Compound  System  Theory  Remark  Shortest Al–O bond length [Å]  d_max(Al–O) [Å]  Substrate–adsorbate bond distance d(Al–O) [Å]
amorphous Al2O3 surface at a coverage of 7.2 OH per nm²  surface Al atom (bonded to 5 O, and to O of the adsorbate; 1.9 Å below the adsorbate-free surface's top heavy atom) beside intact adsorbed acetylacetone (enol), adsorbed at an areal density of 0.90/nm²  r2SCAN+rVV10  one small patch, and a learned potential made the glass; the surface is metastable, as it has a lower form  1.83  2.14  1.96